Simulation summary

HSE06+SOC predicts that In₂SiTe₆ (C2/c) has a carrier concentration n = p in the undoped material at 600 K of 1.7e+15 cm⁻³ and a carrier concentration n = p in the undoped material at 900 K of 1.7e+17 cm⁻³.

r²SCAN predicts that Ag2F3 (C2/c) has a square root of the per-axis mean-square displacement (MSD) of Ag at 0 K of 0.050 Å and a square root of the per-axis mean-square displacement (MSD) of F at 0 K of 0.082 Å.

r²SCAN predicts that π-gadolinium borate (C2/c) (temp. 300 K) has a lattice thermal conductivity along the a axis within a single 100 nm grain of 3.7 W m-1 K-1, a lattice contribution to the thermal conductivity along b within one grain of size 100 nm of 3.4 W m-1 K-1 and a lattice contribution to the thermal conductivity along c within one grain of size 100 nm of 4.1 W m-1 K-1.

HSE06+SOC predicts that RhSbSe (P2₁3) has a carrier concentration n = p in the undoped material at 600 K of 3.5e+15 cm⁻³ and a carrier concentration n = p in the undoped material at 900 K of 2.8e+17 cm⁻³.

r2SCAN+SOC predicts that cinnabar-type mercuric selenide (remark: The undoped crystal's own electrons and holes change the coefficient by 10 μV/K or more up to 10¹⁸ per cm³ at 900 K, and the second set's often at heavier doping and lower temperature too. Those values hang on the gap, and on giving electrons and holes the same relaxation time. r2SCAN usually makes a gap too narrow. HSE06 gives these bands a gap of 1.40 eV) has a thermoelectric power of the undoped crystal parallel to the a axis at 600 K of -276 μV K⁻¹, a thermoelectric power of the undoped crystal parallel to the a axis at 900 K of -219 μV K⁻¹, a Seebeck tensor component S_cc at 600 K without doping of -788 μV K⁻¹ and a Seebeck tensor component S_cc at 900 K without doping of -541 μV K⁻¹.

r2SCAN+U+rVV10 and HSE06 gives vanadyl molybdate (Cm) a static dielectric constant ε_0 of 14.

r²SCAN predicts that Al₈Cr₄Tb (I4/mmm) (remark: without LO-TO splitting) has a highest Γ-point phonon frequency of 392 cm^-1.

r²SCAN predicts that NaErS₂O₈ (P2₁/m) has a Froehlich coupling parameter of the electron polaron of 7.92, a Fröhlich α (holes) of 11.7 and an average LO phonon energy of 50 meV.